DFT results

Crystal & Symmetry & Functional & Result \\
\hline
As4 Si1 Sr4 & P4̄3n, #218 & r²SCAN+rVV10 & cell volume per atom 28.5 Å³ per atom \\
Ag4Zn7In4SbTe16 & I-4 & HSEsol & magnetic moment per atom 0.00 μB per atom \\
zirconium tungstate (ZrW₂O₈) & C2/c, #15 & DD-r²SCANH with spin-orbit coupling & DD-r²SCANH direct–fundamental gap difference Eg,dir − Eg 0.02 eV \\
AlB2-type zirconium diboride(112̄2) & - & r²SCAN & surface energy per unit area 3.07 J m⁻² \\